Calculated properties

[RPBE//rev-vdW-DF2] elementary step CH₂C(CH₂)C(CH₂)CH₂* + * → CH₂C(CH)C(CH₂)CH₂* + H* on RuAl(100) with Al termination (remark: not checked against measurements): reaction energy E_rxn, non-interacting separate adsorbates = 1.30 eV
[harmonic transition-state theory on rev-vdW-DF2] reaction HMe-amd* → Me-amd* + H* on Ni(111), HMe-amd: N,N'-dimethylacetamidine, Me-amd: N,N'-dimethylacetamidinate (remark: this method missed its lab check on barriers): decadic logarithm of the forward rate coefficient in s⁻¹ at 200 °C = 9.8, decadic logarithm of the forward rate coefficient in s⁻¹ at 300 °C = 10.7, decadic logarithm of the forward rate coefficient in s⁻¹ at 400 °C = 11.3, log10(k_rev/s⁻¹) at 300 °C, per site at unit coverages = 6.0, base-10 logarithm of the reactive sticking coefficient at 300 °C = 0.0
[r²SCAN] monoclinic ZrO2 (space group P21/c), Ca on Zr's site, charge -2, atom: Zr with 7 O at 1.96 to 2.32 Å, 3.9 Å from the defect: QTAIM atomic charge of Zr in the ground state = 2.63 e, shift in the QTAIM atomic charge of Zr from its value in the defect-free crystal = -0.03 e
[RPBE//rev-vdW-DF2] reaction Rh(acac)3(g) + 1/2 (CH3)3CNH2(g) → Rh(s) + 3 Hacac(g) + 1/2 CH3CCH(g) + 1/2 HCN(g), Hacac: acetylacetone (enol), acac: acetylacetonate (remark: this method missed its lab check, putting depositions too far uphill): ZPE-uncorrected reaction energy (electronic energies only) = 1.11 eV, thermodynamic driving force as ΔG of reaction at 200 °C, each gas at 1 bar = -1.35 eV, thermodynamic driving force as ΔG of reaction at 300 °C, each gas at 1 bar = -1.80 eV, thermodynamic driving force as ΔG of reaction at 400 °C, each gas at 1 bar = -2.25 eV
[HISS] indium gallium zinc oxide (space group P2/m), rhodium at the gallium position (Rh_Ga), ordered cations, spin moment of 1 μB in the +1 charge state and 2 μB in the 0 charge state (remark: such values missed their lab check): emission FWHM at 0 K for electron capture in charge state +1 = 0.57 eV
[HSE06 on r2SCAN geometries] a-In-Ga-O (cation ratio In:Ga = 2:1), O atom (bonded to 2 In and 1 Ga; 2.82 Å from the defect) at an O vacancy holding one H (charge +1; as H on metal; the missing O was bonded to 2 In and 1 Ga; nearest metals Ga at 1.9 Å, In at 2.0 Å, In at 2.1 Å, Ga at 3.4 Å and In at 3.6 Å) (remark: such values missed their lab check; a learned potential made the glass): ¹⁷O NMR quadrupolar coupling parameter C_Q = 3.26 MHz
[TASK on r2SCAN geometries] Si₃Ge (space group P-4m2) in which Sb replaces 2.08% of the Si atoms (7.5×10²⁰ cm⁻³), ordered alloy, periodic array of neutral dopants, site beside 2 Si and 2 Ge, at the undoped r2SCAN lattice, site symmetry mm2, no spin-orbit coupling (remark: the same calculation in HSE06 missed its lab check; another form is close in energy, and other methods may prefer it; the sampled k-points may miss some valleys): Fermi level relative to the valence band maximum = 1.181 eV, electron optical effective mass = 0.435 mₑ, ħω_p = 1.55 eV
[CCSD(T)//ωB97X-D3(BJ)] gaseous InF(OH), name: fluoro(hydroxo)indium (remark: not checked against measurements): vertical ionization potential = 9.24 eV, adiabatic ionization energy (AIE) = 8.33 eV, EA_vert = 2.38 eV, adiabatic electron affinity = 2.85 eV, anion VDE = 3.23 eV
[PBE0-D3(BJ)//ωB97X-D3(BJ)] BBr₃ + SiCl₂ → BBr₂SiBrCl₂ (insertion, gas phase) (remark: the same calculation in ωB97M-V missed its lab check on activation energies): ΔH‡ (298 K, singlet path, vs. separated reactants) = -15.1 kJ/mol
[binary-encounter-Bethe (BEB) theory on Hartree-Fock orbitals with an ωB97M-V threshold] gaseous Ir(CO)(CNMe), name: carbonyl(methyl isocyanide)iridium (remark: not checked against measurements; Hartree-Fock's electronic state may differ from DFT's): electron-impact total ionization cross section (TICS) at 50 eV = 14.4 Å², electron-impact total ionization cross section (TICS) at 70 eV = 15.3 Å², electron-impact total ionization cross section (TICS) at 100 eV = 15.0 Å², electron-impact total ionization cross section (TICS) at 200 eV = 12.2 Å², electron-impact total ionization cross section (TICS) at 500 eV = 7.35 Å², electron-impact total ionization cross section (TICS) at 1000 eV = 4.50 Å²
[PBE0-D3(BJ)] gaseous TaEt3 (remark: a ground state's spin is unsure): E(triplet) − E(singlet) = -3.7 kJ/mol
[r2SCAN+rVV10] TiO₂:Al (rutile, 2 Al_Ti + 1 V_O in 8 f.u.), lowest-energy arrangement considered, -2% biaxial epitaxial strain, (001) film, space group Cm, No. 8, ideal rutile axes ordered a ≤ b (remark: this method missed its lab check; r2SCAN+rVV10 missed a lab check of how strain shifts anatase's soft mode; undoped rutile TiO2 comes out much too soft): soft TO mode frequency for E ∥ a = 275 cm⁻¹, soft-mode frequency ωs in the b direction = 275 cm⁻¹, ω_soft (E ∥ c) = 154 cm⁻¹, fractional soft-mode contribution to ε_ion along a = 0.12, soft-mode dielectric strength normalised to the sum over all polar phonons (E ∥ b) = 0.12, fractional soft-mode contribution to ε_ion along c = 0.54
[harmonic transition-state theory on RPBE//rev-vdW-DF2] reaction Cu(CH₃C(CH₂)CH₃)* → Cu* + CH₃C(CH₂)CH₃* on Al-terminated θ-CuAl₂(001) (remark: the saddle has no imaginary mode on a rigid slab; the saddle is mainly another motion than the bond's breaking): decadic logarithm of the forward rate coefficient in s⁻¹ at 200 °C = 2.2, decadic logarithm of the forward rate coefficient in s⁻¹ at 300 °C = 3.8, decadic logarithm of the forward rate coefficient in s⁻¹ at 400 °C = 5.0
[PBE0-D3(BJ)/SMD//B3LYP-D4] breaking of the germanium–oxygen bond of GeF₃-OSiH₃, a cluster mimicking the oxide formed from SiGe, by the F⁻ ion in water, extra explicit waters: 3, etchant: 1 M, mechanism: associative (remark: this method missed its lab check; no saddle was found, so a constrained structure stands in for it; in ωB97M-V/SMD it lies below a neighboring minimum, so is no barrier from that side): Gibbs free energy of the first transition state (Ge-O bond formation and H transfer) relative to the separated reactants at 25 °C = 41.7 kJ/mol
[r2SCAN-D4//ωB97X-D3(BJ)] the gas-phase dissociative ionization e⁻ + MoF3Cl3 → MoF3Cl2 + Cl⁺ + 2 e⁻ (remark: not checked against measurements): thermochemical threshold Eth(0 K) = 15.11 eV
[r²SCAN] TiN (space group Fm-3m), free-standing 3.06 nm thick (111) film, 25 atomic layers, both faces Ti-terminated (remark: magnetic here, unlike the bulk, perhaps spuriously): relaxed interlayer distance between layers 1 and 2 from the top = 1.125 angstrom, relaxed interlayer distance between layers 2 and 3 from the top = 1.221 angstrom, relaxed interlayer distance between layers 3 and 4 from the top = 1.249 angstrom